GGA-PBEsol predicts that SrCaVTaO6 (space group Pmmm, orthorhombic) (remark: doubtful: it includes the strain energy of another functional's geometry) has an energy of mixing from Sr2VTaO6 and Ca2VTaO6 in the P4/mmm structure of 1.054 meV/atom.